Calculated properties

* hydrogen-terminated germanium (110) with one Ge-H bond per top-layer atom, etch step (*Ge)(*GeH)2GeH + HCl(g) → (*Ge)(*GeH)GeHCl + *GeH2 (HCl breaking the Ge-Ge chain bond), 1.36 nm² supercell: r2SCAN+rVV10 length of the new Ge-Cl bond in the product 2.20 Å, length of the new Ge-H bond in the product 1.52 Å